According to r2SCAN+rVV10, one N2 molecule in amorphous Si4O5N2 (at one cell's bottleneck, in a ring of 6 Si, 3 N and 3 O atoms, centred 1.89 Å from the nearest atom of the undisturbed glass, closest contact N to O 2.50 Å) (remark: a learned potential made the glass) has a length of the hop over the barrier of 5.6 Å, a largest net move of an atom of the glass in the hop over the barrier of 0.5 Å, a barrier of that single hop from its shallower side (at coarser settings) of 0.61 eV and a barrier of that single hop from its deeper side (at coarser settings) of 1.21 eV.
At the r2SCAN+rVV10 level, one Ar atom in OSG (SiCOH) with a Si-CH2-Si to Si-O-Si ratio of 1:3 (Si32C16O48H32 cell) (at the limiting constriction of one cell, ringed by 10 Si, 3 C and 7 O atoms, centre 1.68 Å from the nearest atom of the unperturbed matrix, nearest contact Ar–H at 2.31 Å) (remark: the glass is a bond-switching model) shows a length of the hop over the barrier of 6.8 Å, a largest net move of an atom of the glass in the hop over the barrier of 0.3 Å, a barrier of that single hop from its shallower side (at coarser settings) of 0.89 eV and a barrier of that single hop from its deeper side (at coarser settings) of 1.37 eV.